Calculated properties

[DFT-r2SCAN] orthorhombic Si5 Sn1 in Imm2, no. 44: hole effective mass (harmonic mean over directions) = 0.196 m_e
[DFT-r2SCAN] rhombohedral Cr3 Mo1 Nb2 in R-3m, no. 166, +1% equibiaxial strain in (0001): density of states within about 0.2 eV of the Fermi energy = 1.097 states/eV per atom, strain energy E_s = 2.747 meV per atom, average in-plane stress (tensile positive) = 2.703 GPa
[DFT-r2SCAN] trigonal ordered PtSi0.5Ge1.5 in P3m1, no. 156: formation enthalpy = -0.10 eV/atom
[DFT-r2SCAN] KInO2 in R-3m (remark: without LO-TO splitting): highest Γ-point phonon frequency = 488 cm-1
[PET-OMat-S (machine-learned potential)] tetragonal Nb1 Ru6 Si4 W1 in I4/mmm, no. 139 (remark: without LO-TO splitting): highest Γ-point phonon frequency = 396 cm-1
[SevenNet-0+D3(BJ) (machine-learned potential)] tetragonal Lu1 Nb1 O8 Zr2 in I-4, no. 82: frequency of the lowest Γ-point optical mode (negative values denote imaginary frequencies) = 98.07 cm-1
[DFT-HSE06] orthorhombic Cd1 S2 Se1 Zn2 in C222, no. 21, +0.5% equibiaxial strain in (001): volume = 20.5 Å³/atom
[DFT-HSE06] Heusler MgPd2In, in the TiPd2In lattice: frequency of the lowest Γ-point optical mode (negative values denote imaginary frequencies) = 111.2 cm-1